First-principles data

According to transition-state theory with Eckart tunneling on CCSD(T)//ωB97X-D3(BJ), the gas-phase ligand exchange SiHCl3 + SiF4 → SiHCl2F + SiClF3 (remark: not checked against measurements) has a decadic logarithm of the reaction rate constant in cm³ per molecule per second at 100 °C in the high-pressure limit of -39.6, a decadic logarithm of the reaction rate constant in cm³ per molecule per second at 200 °C in the high-pressure limit of -34.3, a decadic logarithm of the reaction rate constant in cm³ per molecule per second at 300 °C in the high-pressure limit of -30.8 and a decadic logarithm of the reaction rate constant in cm³ per molecule per second at 400 °C in the high-pressure limit of -28.3.
At the transition-state theory with Eckart tunneling on r²SCAN-D4//ωB97X-D3(BJ) level, the gas-phase protolysis Ru(acac)3 + HCl → Ru(acac)2Cl + Hacac (Hacac: acetylacetone (enol), acac: acetylacetonate) (remark: the same calculation in ωB97M-V missed its lab check on rates) shows a decadic logarithm of the reaction rate constant in cm³ per molecule per second at 100 °C in the high-pressure limit of -24.0, a decadic logarithm of the reaction rate constant in cm³ per molecule per second at 200 °C in the high-pressure limit of -21.9, a decadic logarithm of the reaction rate constant in cm³ per molecule per second at 300 °C in the high-pressure limit of -20.4 and a decadic logarithm of the reaction rate constant in cm³ per molecule per second at 400 °C in the high-pressure limit of -19.4.
According to transition-state theory with Eckart tunneling on PBE0-D3(BJ)//ωB97X-D3(BJ), the gas-phase reaction WO₂Cl₂ + H₂O₂ → WO₂(OOH)Cl + HCl (remark: the same calculation in ωB97M-V missed its lab check on rates) has a decadic logarithm of the reaction rate constant in cm³ per molecule per second at 100 °C in the high-pressure limit of -20.2, a decadic logarithm of the reaction rate constant in cm³ per molecule per second at 200 °C in the high-pressure limit of -19.1, a decadic logarithm of the reaction rate constant in cm³ per molecule per second at 300 °C in the high-pressure limit of -18.3 and a decadic logarithm of the reaction rate constant in cm³ per molecule per second at 400 °C in the high-pressure limit of -17.7.
At the transition-state theory with Eckart tunneling on CCSD(T)//ωB97X-D3(BJ) level, RhCl₃ + GeH₂ → Rh(GeH₂Cl)Cl₂ (insertion, gas phase) (remark: the same calculation in ωB97M-V missed its lab check on rates; in ωB97M-V at 300 °C it's limited by collisions, so only an upper bound; a ground state's spin is unsure; needs a change of spin, so may be far slower; overstated, as the saddle lies below the reactants; may be far slower at low pressure; its basis overbinds saddles with such heavy atoms, so the barrier is probably too low) shows a log10 k_HPL (singlet pathway, T = 100 °C, k in cm³/molecule/s) of -9.5, a log10 k_HPL (singlet pathway, T = 200 °C, k in cm³/molecule/s) of -9.5, a log10 k_HPL (singlet pathway, T = 300 °C, k in cm³/molecule/s) of -9.4 and a log10 k_HPL (singlet pathway, T = 400 °C, k in cm³/molecule/s) of -9.4.
At the transition-state theory with Eckart tunneling on PBE0-D3(BJ)//ωB97X-D3(BJ) level, the gas-phase protolysis Sc(Me-amd)Cp2 + HI → Sc(Me-amd)CpI + CpH (Me-amd: N,N'-dimethylacetamidinate) (remark: the same calculation in ωB97M-V missed its lab check on rates) shows a decadic logarithm of the reaction rate constant in cm³ per molecule per second at 100 °C in the high-pressure limit of -17.5, a decadic logarithm of the reaction rate constant in cm³ per molecule per second at 200 °C in the high-pressure limit of -16.9, a decadic logarithm of the reaction rate constant in cm³ per molecule per second at 300 °C in the high-pressure limit of -16.4 and a decadic logarithm of the reaction rate constant in cm³ per molecule per second at 400 °C in the high-pressure limit of -16.1.
At the transition-state theory with Eckart tunneling on PBE0-D3(BJ)//ωB97X-D3(BJ) level, the gas-phase reaction MoCp2 + SiH3NHSiH3 → MoH(N(SiH3)2)Cp2 (second reactant: a molecular model of an imide bridge; surface modeled: silicon nitride) (remark: not checked against measurements; needs a change of spin, so may be far slower; another path, which needs no crossing of spins, may set the rate) shows a log10 k_HPL (singlet pathway, T = 100 °C, k in cm³/molecule/s) of -22.2, a log10 k_HPL (singlet pathway, T = 200 °C, k in cm³/molecule/s) of -20.9, a log10 k_HPL (singlet pathway, T = 300 °C, k in cm³/molecule/s) of -20.0 and a log10 k_HPL (singlet pathway, T = 400 °C, k in cm³/molecule/s) of -19.3.
At the transition-state theory with Eckart tunneling on ωB97M-V//ωB97X-D3(BJ) level, the gas-phase reaction ZrClI₃ + HI → ZrI₄ + HCl (remark: this method missed its lab check on rates) shows a decadic logarithm of the reaction rate constant in cm³ per molecule per second at 100 °C in the high-pressure limit of -20.0, a decadic logarithm of the reaction rate constant in cm³ per molecule per second at 200 °C in the high-pressure limit of -18.6, a decadic logarithm of the reaction rate constant in cm³ per molecule per second at 300 °C in the high-pressure limit of -17.7 and a decadic logarithm of the reaction rate constant in cm³ per molecule per second at 400 °C in the high-pressure limit of -17.0.
According to transition-state theory with Eckart tunneling on PBE0-D3(BJ)//ωB97X-D3(BJ), gas-phase abstraction from IrH(PF₃)₄ by atomic chlorine to form Ir(PF₃)₄ and HCl (remark: not checked against measurements; in ωB97M-V at 300 °C it's limited by collisions, so only an upper bound; overstated, as the saddle lies below the reactants; strong spin-orbit coupling is left out) has a decadic logarithm of the reaction rate constant in cm³ per molecule per second at 100 °C in the high-pressure limit of -9.4, a decadic logarithm of the reaction rate constant in cm³ per molecule per second at 200 °C in the high-pressure limit of -9.4, a decadic logarithm of the reaction rate constant in cm³ per molecule per second at 300 °C in the high-pressure limit of -9.3 and a decadic logarithm of the reaction rate constant in cm³ per molecule per second at 400 °C in the high-pressure limit of -9.3.
At the transition-state theory with Eckart tunneling on CCSD(T)//ωB97X-D3(BJ) level, the formation of SiH₃N(CH₂)(CH₃) and NH₃ from SiH₃N(CH₃)₂ and NH₂ via gas-phase abstraction (remark: this method's rates of abstraction were about tenfold off measurements) shows a decadic logarithm of the reaction rate constant in cm³ per molecule per second at 100 °C in the high-pressure limit of -15.6, a decadic logarithm of the reaction rate constant in cm³ per molecule per second at 200 °C in the high-pressure limit of -15.1, a decadic logarithm of the reaction rate constant in cm³ per molecule per second at 300 °C in the high-pressure limit of -14.7 and a decadic logarithm of the reaction rate constant in cm³ per molecule per second at 400 °C in the high-pressure limit of -14.4.
According to transition-state theory with Eckart tunneling on CCSD(T)//ωB97X-D3(BJ), the gas-phase reaction SiI₃OCH₃ + HI → SiI₄ + CH₃OH (remark: the same calculation in ωB97M-V missed its lab check on rates; its basis overbinds saddles with such heavy atoms, so the barrier is probably too low) has a decadic logarithm of the reaction rate constant in cm³ per molecule per second at 100 °C in the high-pressure limit of -29.0, a decadic logarithm of the reaction rate constant in cm³ per molecule per second at 200 °C in the high-pressure limit of -25.9, a decadic logarithm of the reaction rate constant in cm³ per molecule per second at 300 °C in the high-pressure limit of -23.8 and a decadic logarithm of the reaction rate constant in cm³ per molecule per second at 400 °C in the high-pressure limit of -22.4.
According to transition-state theory with Eckart tunneling on CCSD(T)//ωB97X-D3(BJ), the gas-phase ligand exchange InH(CH3)2 + SiH4 → InH2(CH3) + SiH3CH3 (remark: not checked against measurements; its basis overbinds saddles with such heavy atoms, so the barrier is probably too low) has a decadic logarithm of the reaction rate constant in cm³ per molecule per second at 100 °C in the high-pressure limit of -31.2, a decadic logarithm of the reaction rate constant in cm³ per molecule per second at 200 °C in the high-pressure limit of -27.5, a decadic logarithm of the reaction rate constant in cm³ per molecule per second at 300 °C in the high-pressure limit of -25.0 and a decadic logarithm of the reaction rate constant in cm³ per molecule per second at 400 °C in the high-pressure limit of -23.2.
At the transition-state theory with Eckart tunneling on ωB97M-V//ωB97X-D3(BJ) (ωB97X-V for some structures) level, W(CH₃)₆ + SiF₂ → W(SiF₂CH₃)(CH₃)₅ (insertion, gas phase) (remark: this method missed its lab check on rates; overstated, as the saddle lies below the reactants; may be far slower at low pressure) shows a decadic logarithm of the reaction rate constant in cm³ per molecule per second at 100 °C in the high-pressure limit of -15.5, a decadic logarithm of the reaction rate constant in cm³ per molecule per second at 200 °C in the high-pressure limit of -15.4, a decadic logarithm of the reaction rate constant in cm³ per molecule per second at 300 °C in the high-pressure limit of -15.3 and a decadic logarithm of the reaction rate constant in cm³ per molecule per second at 400 °C in the high-pressure limit of -15.2.
At the transition-state theory with Eckart tunneling on ωB97M-V//ωB97X-D3(BJ) level, the gas-phase protolysis Pt(MeCp)(CH3)2(NH2) + NH3 → Pt(MeCp)(CH3)(NH2)2 + CH4 (remark: this method missed its lab check on rates) shows a decadic logarithm of the reaction rate constant in cm³ per molecule per second at 100 °C in the high-pressure limit of -39.1, a decadic logarithm of the reaction rate constant in cm³ per molecule per second at 200 °C in the high-pressure limit of -33.9, a decadic logarithm of the reaction rate constant in cm³ per molecule per second at 300 °C in the high-pressure limit of -30.4 and a decadic logarithm of the reaction rate constant in cm³ per molecule per second at 400 °C in the high-pressure limit of -27.9.
At the transition-state theory with Eckart tunneling on ωB97M-V//ωB97X-D3(BJ) level, the gas-phase reaction ZrF₄ + HBr → ZrBrF₃ + HF (remark: this method missed its lab check on rates) shows a decadic logarithm of the reaction rate constant in cm³ per molecule per second at 100 °C in the high-pressure limit of -15.6, a decadic logarithm of the reaction rate constant in cm³ per molecule per second at 200 °C in the high-pressure limit of -15.0, a decadic logarithm of the reaction rate constant in cm³ per molecule per second at 300 °C in the high-pressure limit of -14.5 and a decadic logarithm of the reaction rate constant in cm³ per molecule per second at 400 °C in the high-pressure limit of -14.2.
At the transition-state theory with Eckart tunneling on PBE0-D3(BJ)//ωB97X-D3(BJ) level, the gas-phase abstraction Ta(CH3)3Cl2 + OH → Ta(CH2)(CH3)2Cl2 + H2O (remark: not checked against measurements; overstated, as the saddle lies below the reactants; the pair may be trapped as a complex) shows a decadic logarithm of the reaction rate constant in cm³ per molecule per second at 100 °C in the high-pressure limit of -9.3, a decadic logarithm of the reaction rate constant in cm³ per molecule per second at 200 °C in the high-pressure limit of -9.7, a decadic logarithm of the reaction rate constant in cm³ per molecule per second at 300 °C in the high-pressure limit of -10.1 and a decadic logarithm of the reaction rate constant in cm³ per molecule per second at 400 °C in the high-pressure limit of -10.4.
According to transition-state theory with Eckart tunneling on PW6B95-D3(BJ)//ωB97X-D3(BJ), the gas-phase ligand exchange SiH3I + AlH3 → SiH4 + AlH2I (remark: not checked against measurements) has a decadic logarithm of the reaction rate constant in cm³ per molecule per second at 100 °C in the high-pressure limit of -12.5, a decadic logarithm of the reaction rate constant in cm³ per molecule per second at 200 °C in the high-pressure limit of -12.5, a decadic logarithm of the reaction rate constant in cm³ per molecule per second at 300 °C in the high-pressure limit of -12.5 and a decadic logarithm of the reaction rate constant in cm³ per molecule per second at 400 °C in the high-pressure limit of -12.4.
According to transition-state theory with Eckart tunneling on PW6B95-D3(BJ)//ωB97X-D3(BJ), the vapor-phase conversion of SiF₄ and SiH(CH₃)₃ into SiHF₃ and SiF(CH₃)₃ by exchange of ligands (remark: not checked against measurements) has a decadic logarithm of the reaction rate constant in cm³ per molecule per second at 100 °C in the high-pressure limit of -33.3, a decadic logarithm of the reaction rate constant in cm³ per molecule per second at 200 °C in the high-pressure limit of -29.2, a decadic logarithm of the reaction rate constant in cm³ per molecule per second at 300 °C in the high-pressure limit of -26.5 and a decadic logarithm of the reaction rate constant in cm³ per molecule per second at 400 °C in the high-pressure limit of -24.6.
According to transition-state theory with Eckart tunneling on CCSD(T)//ωB97X-D3(BJ), the gas-phase insertion Nb(CH3)3Cl2 + SiF2 → Nb(SiF2CH3)(CH3)2Cl2 (remark: the same calculation in ωB97M-V missed its lab check on rates; overstated, as the saddle lies below the reactants; may be far slower at low pressure; its basis overbinds saddles with such heavy atoms, so the barrier is probably too low) has a decadic logarithm of the reaction rate constant in cm³ per molecule per second at 100 °C in the high-pressure limit of -13.4, a decadic logarithm of the reaction rate constant in cm³ per molecule per second at 200 °C in the high-pressure limit of -13.4, a decadic logarithm of the reaction rate constant in cm³ per molecule per second at 300 °C in the high-pressure limit of -13.4 and a decadic logarithm of the reaction rate constant in cm³ per molecule per second at 400 °C in the high-pressure limit of -13.4.
According to transition-state theory with Eckart tunneling on r²SCAN-D4//ωB97X-D3(BJ), the gas-phase ligand exchange Ru(Me-amd)2(CO)2 + SiH(CH3)3 → RuH(Me-amd)(CO)2 + Si(CH3)3(N(C(CH3)(NCH3))(CH3)) (Me-amd: N,N'-dimethylacetamidinate) (remark: not checked against measurements; part of the path wasn't followed, so the barrier may be higher) has a decadic logarithm of the reaction rate constant in cm³ per molecule per second at 100 °C in the high-pressure limit of -30.8, a decadic logarithm of the reaction rate constant in cm³ per molecule per second at 200 °C in the high-pressure limit of -27.9, a decadic logarithm of the reaction rate constant in cm³ per molecule per second at 300 °C in the high-pressure limit of -26.0 and a decadic logarithm of the reaction rate constant in cm³ per molecule per second at 400 °C in the high-pressure limit of -24.6.
At the transition-state theory with Eckart tunneling on ωB97M-V//ωB97X-D3(BJ) level, the gas-phase reaction Rh(CH₂CHCH₂)₃ + HBr → Rh(CH₂CHCH₂)₂Br + CH₃CHCH₂ (remark: this method missed its lab check on rates) shows a decadic logarithm of the reaction rate constant in cm³ per molecule per second at 100 °C in the high-pressure limit of -18.0, a decadic logarithm of the reaction rate constant in cm³ per molecule per second at 200 °C in the high-pressure limit of -17.1, a decadic logarithm of the reaction rate constant in cm³ per molecule per second at 300 °C in the high-pressure limit of -16.5 and a decadic logarithm of the reaction rate constant in cm³ per molecule per second at 400 °C in the high-pressure limit of -16.1.
At the transition-state theory with Eckart tunneling on ωB97M-V//ωB97X-D3(BJ) level, the gas-phase protolysis Ru(EtCp)(dmpd) + HCOOH → Ru(HCOO)(dmpd) + EtCpH (EtCpH: 1-ethylcyclopentadiene, dmpd: 2,4-dimethylpentadienyl) (remark: this method missed its lab check on rates) shows a decadic logarithm of the reaction rate constant in cm³ per molecule per second at 100 °C in the high-pressure limit of -37.5, a decadic logarithm of the reaction rate constant in cm³ per molecule per second at 200 °C in the high-pressure limit of -32.7, a decadic logarithm of the reaction rate constant in cm³ per molecule per second at 300 °C in the high-pressure limit of -29.5 and a decadic logarithm of the reaction rate constant in cm³ per molecule per second at 400 °C in the high-pressure limit of -27.3.
According to transition-state theory with Eckart tunneling on ωB97M-V//ωB97X-D3(BJ), the exchange reaction SiH(CH₃)₂(N(CH₃)₂) (g) + AlH₃ (g) → SiH₂(CH₃)(N(CH₃)₂) (g) + AlH₂(CH₃) (g) (remark: not checked against measurements) has a decadic logarithm of the reaction rate constant in cm³ per molecule per second at 100 °C in the high-pressure limit of -23.0, a decadic logarithm of the reaction rate constant in cm³ per molecule per second at 200 °C in the high-pressure limit of -21.2, a decadic logarithm of the reaction rate constant in cm³ per molecule per second at 300 °C in the high-pressure limit of -20.1 and a decadic logarithm of the reaction rate constant in cm³ per molecule per second at 400 °C in the high-pressure limit of -19.2.
According to transition-state theory with Eckart tunneling on PW6B95-D3(BJ)//ωB97X-D3(BJ), the gas-phase protolysis WH2Cp2 + CH3SH → WH(CH3S)Cp2 + H2 (remark: the same calculation in ωB97M-V missed its lab check on rates) has a decadic logarithm of the reaction rate constant in cm³ per molecule per second at 100 °C in the high-pressure limit of -41.2, a decadic logarithm of the reaction rate constant in cm³ per molecule per second at 200 °C in the high-pressure limit of -35.4, a decadic logarithm of the reaction rate constant in cm³ per molecule per second at 300 °C in the high-pressure limit of -31.6 and a decadic logarithm of the reaction rate constant in cm³ per molecule per second at 400 °C in the high-pressure limit of -28.9.
At the transition-state theory with Eckart tunneling on r²SCAN-D4//ωB97X-D3(BJ) level, the gas-phase reaction BCl₃ + CH₃C(O)OH → BCl₂OC(CH₃)(O) + HCl (remark: the same calculation in ωB97M-V missed its lab check on rates; overstated, as the saddle lies below the reactants) shows a decadic logarithm of the reaction rate constant in cm³ per molecule per second at 100 °C in the high-pressure limit of -10.9, a decadic logarithm of the reaction rate constant in cm³ per molecule per second at 200 °C in the high-pressure limit of -11.7, a decadic logarithm of the reaction rate constant in cm³ per molecule per second at 300 °C in the high-pressure limit of -12.1 and a decadic logarithm of the reaction rate constant in cm³ per molecule per second at 400 °C in the high-pressure limit of -12.4.